Computed values

Nb3In (Cmcm) was studied in LAK (remark: doubtful: it includes the strain energy of another functional's geometry), where its enthalpy of formation equals -0.05 eV/atom.

SrZnSi (P63/mmc) was studied in HSE06 hybrid DFT (remark: without LO-TO splitting), where its highest phonon wavenumber at q = 0 (without LO–TO splitting) equals 294 cm-1.

CdSiF6 (R-3) (+2% (10-10) biaxial strain) was studied in HSE06 hybrid DFT, where its calculated direct gap Eg,dir equals 7.496 eV, its strain energy Es equals 1.954 meV atom⁻¹ and its avg. in-plane stress (+ = tension) equals 1.128 GPa.

Within r2SCAN+SOC, Nb4AsP3 (Cm) is found to have a N(E) within ~0.4 eV of EF of 0.238 states/eV per atom.

Within DFT (PBEsol), Sc2RuZn2 (I4/mmm) is found to have a mean atomic volume of 16.5 Å³ per atom.

Within DFT (PBEsol), In2C3N6 (C2/m) (+1.5% axial strain in the [100] direction) is found to have a mean atomic volume of 11.5 Å³ per atom.

MgLa2Y (P4mm) (-0.8% (001) biaxial strain) was studied in DFT-LDA, where its N(E) within ~0.2 eV of EF equals 1.211 states/eV per atom, its Fermi velocity averaged over the Fermi surface equals 2.872 10⁵ m/s, its strain energy Es equals 0.444 meV atom⁻¹ and its avg. in-plane stress (+ = tension) equals -0.250 GPa.

Within PET-OMat-S (machine-learned potential), LiNbSeO6 (R3) (remark: without LO-TO splitting) is found to have a highest phonon wavenumber at q = 0 (without LO–TO splitting) of 819 cm-1.

Cd2STe (I41/amd) was studied in MACE-MPA-0 (machine-learned potential), where its mean atomic volume equals 24.9 Å³ per atom.

Within HSE06 hybrid DFT, SnSi3 (R3m) (+1.6% (0001) biaxial strain) is found to have a calculated VBM–CBM gap of 0.79 eV.

Within HSE06 hybrid DFT, LaFeIrSi2 (I-4m2) (remark: without LO-TO splitting) is found to have a highest phonon wavenumber at q = 0 (without LO–TO splitting) of 426 cm-1.

Within MS-PBEl, Ta2Pt (I4/mcm) is found to have an enthalpy of formation of -0.49 eV/atom.

L12 CrNi3 was studied in PBEsol+DMFT, where its largest persistent d-electron local moment in the paramagnet equals 2.721 μB and its maximum short-time (τ = 0) d-shell moment equals 3.215 μB.

Within HSE12s, rhombohedral Bi (R-3m) (under uniaxial strain of +3% in the [1-100] direction, other dimensions fixed) is found to have a N(E) within ~0.2 eV of EF of 0.056 states/eV per atom, a strain energy Es of 7.472 meV atom⁻¹ and a longitudinal stress in uniaxial tension (+) or compression (−) of 2.128 GPa.

In5P4As (I-4m2) was studied in r2SCAN meta-GGA, where its calculated direct gap Eg,dir equals 0.809 eV.

Within MACE-MPA-0 (machine-learned potential), CsKH2 (R3m) is found to have an isotropic shear modulus μ (Hill approximation) of 8.87 GPa, a Hill-averaged Young's modulus of 22.70 GPa, a second-order elastic constant C11 of 28.56 GPa, a second-order elastic constant C12 of 12.93 GPa, a second-order elastic constant C13 of 8.83 GPa and a second-order elastic constant C33 of 36.68 GPa.

Within SCAN+rVV10, TiSnPtSe6 (P312) (at p = 1.5 GPa) (remark: doubtful: the gap is so narrow that the bands may be crossed or inverted) is found to have a calculated VBM–CBM gap of 0.12 eV.

Within r2SCAN+SOC, VSiC2 (R3m) is found to have an enthalpy of formation of -0.04 eV/atom.

Within MACE-MPA-0 (machine-learned potential), MgCd2Te3 (Cmc21) (in the unit cell of MgHg2Te3) (remark: without LO-TO splitting) is found to have a highest phonon wavenumber at q = 0 (without LO–TO splitting) of 226 cm-1.

Within r2SCAN meta-GGA, SnGeO4 (I-4m2) (+2% biaxial strain in the (001) plane) is found to have a lowest optical phonon frequency at Γ (imaginary shown as negative) of 122.5 cm-1, an average κL at room temperature of 8.468 W m⁻¹ K⁻¹, a lattice contribution to the c-axis thermal conductivity at room temperature of 7.921 W m⁻¹ K⁻¹ and a lattice thermal conductivity (κxx + κyy + κzz)/3 at room temperature with one isotope per element of 8.545 W m⁻¹ K⁻¹.

W2CrSe4Te2 (P3m1) was studied in rVV10 (remark: not the ground state; doubtful), where its enthalpy of formation equals -0.28 eV/atom.

Within r2SCAN meta-GGA, Cs3RbBr4 (Cmmm) (+1% axial strain in the [001] direction) is found to have a distance from cesium to the furthest atom in its first coordination sphere of 3.688 Å and an average strain perpendicular to the loading direction of -0.366 %.

Within rVV10, BiTeH (P-1) is found to have an enthalpy of formation of -0.02 eV/atom.

Within HSE06 hybrid DFT, Zn2Cd4SeTe5 (P3m1) is found to have an a-axis length of 4.490 Å, a unit-cell edge length c of 22.07 Å, a mass density of 5.593 g cm⁻³, an avg. NN distance rNN of 2.701 Å, a min. Cd–1NN distance of 2.711 Å and a distance from cadmium to the furthest atom in its first coordination sphere of 2.837 Å.

Within PBEsol+D3(BJ), Sr2SnO4 (Pbam) is found to have an enthalpy of formation of -2.63 eV/atom.

Within DFT (PBEsol), YMn2O6 (P-31m) (remark: without LO-TO splitting) is found to have a highest phonon wavenumber at q = 0 (without LO–TO splitting) of 697 cm-1.

Within optB88-vdW, Co4Ti3Mn (Im-3m) (remark: doubtful: it includes the strain energy of another functional's geometry) is found to have an enthalpy of formation of -0.37 eV/atom.

Within DFT (PBEsol), CsKLi2O2 (Cm) (remark: doubtful) is found to have a directional harmonic mean hole mass ⟨1/mh*⟩⁻¹ of 2.890 m_0.

Within r2SCAN meta-GGA, Cs2Cd2SnTe4 (C2/m) (-3% uniaxial strain along [100]) is found to have a distance from tellurium to the furthest atom in its first coordination sphere of 3.262 Å and an average strain perpendicular to the loading direction of 0.659 %.

Within HSE06 hybrid DFT, ScInZr2O4 (Cmmm) is found to have a N(E) within ~0.2 eV of EF of 0.285 states/eV per atom.

Within MACE-MPA-0 (machine-learned potential), MgCdZnO3 (P3m1) (+1.5% axial strain in the [1-100] direction) is found to have a strain energy Es of 0.896 meV atom⁻¹ and a longitudinal stress in uniaxial tension (+) or compression (−) of 1.418 GPa.

AlAsO4 (I41/amd) was studied in MS0, where its enthalpy of formation equals -1.92 eV/atom. Measurements on AlAsO4 (P3121) find a formation enthalpy of -1431.1 kJ/mol (298.15 K).